Computed values

| crystal | symmetry | system | method | result |
|---|---|---|---|---|
| RaSrSTe | R3m, no. 160 | - | HSE06 | E_f -2.03 eV/atom |
| BaSb3 | P21/c, no. 14 | (001)-plane biaxial strain: -2.4% | PBEsol | mean atomic volume 33.8 Å³ per atom |
| Ga2B6N5P3 | P3m1, no. 156 | - | GFN1-xTB (tight binding) | CBM effective mass 0.59 m_e |
| La3In2Ga | P-3m1 | - | HISS+SOC | average DOS within approximately ±0.2 eV of the Fermi level 0.325 states/eV per atom |